First-principles data

crystal, case, theory, remark, C_Q (e²qQ/h) of ¹¹⁵In [MHz]
non-crystalline In-Ga oxide of metal composition In:Ga = 2:1, "In atom (bonded to 5 O at 2.05 to 2.34 Å), undefected host, quenched structure no. 4", LAK on r²SCAN geometries, "such values missed their lab check, which had only other elements; a learned potential made the glass", -333